When layered hexagonal (held flat) AlN with Gd on 33.3% of the cation sites (clamped to the wurtzite phase's (0001) plane at 0% biaxial strain, one quasi-random Al32Gd16N48 cell) is calculated with LDA (remark: not checked against measurements), the unit-cell dimension a is 3.327 angstrom and the c-axis lattice parameter is 4.947 angstrom. We ran LDA on polar orthorhombic (Pca21) Hf0.5Zr0.5O2 with Sr on 3.12% of the cation sites and compensating vacancies on 1.56% of the O sites ((001) film at +3% biaxial strain, one quasi-random Zr16Hf15SrO63 cell) (remark: not checked against measurements) and found that its unit-cell dimension a is 5.364 angstrom, its lattice constant b is 5.153 angstrom and its c-axis lattice parameter is 4.944 angstrom.